DFT results

Q: What does DD-PBE0 on HSE06 geometries give for a Ge monovacancy neighboring a Si monovacancy (V$_{\mathrm{Ge}}$–V$_{\mathrm{Si}}$) in zinc blende Si$_{0.5}$Ge$_{0.5}$ (chemically ordered alloy, spin-1 defect in charge state -2 with nearly Cs symmetry)?
A: The summed spin population Σρ(Ge) is 1.20 electrons and the summed spin population Σρ(Si) is 0.80 electrons.